First-principles data

Substitutional Sn on the Ti site in Ti₂CaO₄ in Cmcm (site fraction 1/12) was studied in DFT-LDA, where its density of states within about 0.4 eV of the Fermi level equals 0.421 states/eV per atom.